Compound  Space group  Functional  Result
Rb2LiAlAs2  Cmce  HSE06+D3  magnetization M 0.0 μB per atom
BaCa₇N₄Br₄  R3m  r²SCAN  heat of formation -1.6 eV per atom
NbMo₇  P4/mmm  r²SCAN  average volume per atom 16 Å3/atom
Sc₃Si₂  P6₃mc  r²SCAN  crystal density 3.26 g/cm3; energy above the convex hull of competing phases 49 meV per atom; E_coh per atom 5.06 eV per atom; density of states at the Fermi level 0.63 per eV per atom